Calculated properties

r2SCAN meta-GGA run on Pd2IrSc4 (space group R-3m) finished: elastic tensor component C11 = 171 GPa, elastic tensor component C12 = 75.6 GPa, elastic tensor component C13 = 76.0 GPa, elastic tensor component C33 = 145 GPa, elastic tensor component C44 = 58.2 GPa, elastic tensor component C14 = 14.8 GPa
r2SCAN+rVV10 run on C20H20Cl2CoN4O10 (space group P-1) finished: elastic tensor component C44 = 22.8 GPa, elastic tensor component C55 = 10.6 GPa, elastic tensor component C66 = 4.5 GPa, elastic tensor component C14 = 2.2 GPa, elastic tensor component C15 = 3.6 GPa, elastic tensor component C16 = 3.1 GPa
r2SCAN meta-GGA run on Al5Ag2 (space group R-3m) finished: elastic tensor component C11 = 131 GPa, elastic tensor component C12 = 70.5 GPa, elastic tensor component C13 = 82.0 GPa, elastic tensor component C33 = 160 GPa, elastic tensor component C44 = 45.2 GPa, elastic tensor component C14 = -13.8 GPa
r2SCAN+U run on LiMnAsO4 (space group Pnma) finished: elastic tensor component C11 = 129 GPa, elastic tensor component C12 = 60.6 GPa, elastic tensor component C13 = 48.7 GPa, elastic tensor component C22 = 150 GPa, elastic tensor component C23 = 42.7 GPa, elastic tensor component C33 = 166 GPa
r2SCAN+rVV10 run on C15H13MnNO5 (space group P-1) finished: elastic tensor component C45 = 0.5 GPa, elastic tensor component C46 = 2.4 GPa, elastic tensor component C56 = 0.6 GPa
r2SCAN meta-GGA run on Zn2Ag3 (space group I4/mmm) finished: elastic tensor component C11 = 139 GPa, elastic tensor component C12 = 80.3 GPa, elastic tensor component C13 = 104 GPa, elastic tensor component C33 = 105 GPa, elastic tensor component C44 = 59.5 GPa, elastic tensor component C66 = 32.7 GPa
r2SCAN meta-GGA run on K3SbO3 (space group P2_13) finished: elastic tensor component C11 = 33.8 GPa, elastic tensor component C12 = 17.9 GPa, elastic tensor component C44 = 12.6 GPa
r2SCAN+rVV10 run on C9H16O5Si2 (space group C2/c) finished: elastic tensor component C11 = 24.4 GPa, elastic tensor component C12 = 4.9 GPa, elastic tensor component C13 = 7.8 GPa, elastic tensor component C22 = 31.5 GPa, elastic tensor component C23 = -0.1 GPa, elastic tensor component C33 = 30.1 GPa
r2SCAN+rVV10 run on Bi3B5O12 (space group Pnma) finished: elastic tensor component C44 = 34.0 GPa, elastic tensor component C55 = 37.3 GPa, elastic tensor component C66 = 20.5 GPa
r2SCAN+rVV10 run on Ir2SnS5 (space group P2/m) finished: elastic tensor component C46 = -2.8 GPa
r2SCAN meta-GGA run on Ba3Sr2Si2N6 (space group C2/c) finished: elastic tensor component C11 = 149 GPa, elastic tensor component C12 = 64.6 GPa, elastic tensor component C13 = 50.9 GPa, elastic tensor component C22 = 95.1 GPa, elastic tensor component C23 = 65.0 GPa, elastic tensor component C33 = 142 GPa
r2SCAN+rVV10 run on cubic antiperovskite Sr3SiO (space group Pm-3m) finished: elastic tensor component C11 = 117 GPa, elastic tensor component C12 = 22.9 GPa, elastic tensor component C44 = 41.1 GPa